First-principles data

BaTiSe3 (P3m1) | GGA-PBEsol | a: 4.523 Å | c-axis length: 7.372 Å | crystallographic density D_x: 5.367 g/cc | average nearest-neighbor distance ⟨d_NN⟩: 2.694 Å | shortest Ba nearest-neighbour distance: 3.134 Å | maximum first-shell Ba–neighbour separation r_max: 3.380 Å
MnNi3Cu3 (I4mm) | PBEsol+DMFT | theoretical electronic band gap: 0.0 eV
Co2PtNi2Al5 (Amm2) | PET-OMat-S (machine-learned potential) | frequency of the lowest Γ-point optical mode (negative values denote imaginary frequencies): 51.50 cm⁻¹
HfRuIn5 (P4/mmm) | HSE06 | frequency of the lowest Γ-point optical mode (negative values denote imaginary frequencies): 79.80 cm⁻¹
V3Cr3Sb2 (R32), under 10 GPa | GGA-PBEsol | V/N: 13 Å^3/atom
Ni5CoCu4Bi2 (Cm) | LDA | theoretical electronic band gap: 0.0 eV
C6H9N3S2 (P21), -1.5% (001) biaxial strain | rVV10 (remark: doubtful) | directionally averaged hole effective mass (harmonic mean): 3.599 m0
Tl2InBr4Cl (I4mm) | GGA-PBEsol | theoretical direct gap E_g,dir: 2.716 eV
SbAlPAs (I41md) | r²SCAN | optical reflectance for 589 nm light: 64.79 % | 589 nm refractive index: 3.505 | optical constant k at λ = 589 nm: 4.419 | 193 nm refractive index: 1.264 | optical constant k at λ = 193 nm: 2.477
Al2Zr2TeSe (P4mm), -1% (110) biaxial strain | GGA-PBEsol | optical reflectance for 589 nm light: 59.38 % | 589 nm refractive index: 2.779 | optical constant k at λ = 589 nm: 3.617 | 193 nm refractive index: 1.308 | optical constant k at λ = 193 nm: 2.572
MgTiRh4Zn2 (P4/mmm), P4/mmm site ordering, fraction of unlike pairs = 67% | HSE06 (remark: doubtful: it includes the strain energy of another functional's geometry) | energy measured from that of the P4/mmm ordering with an unlike-pair fraction of 100%: 7.033 meV/atom
C14H6Br2O2 (P-1) | LDA (remark: doubtful) | directionally averaged hole effective mass (harmonic mean): 3.768 m0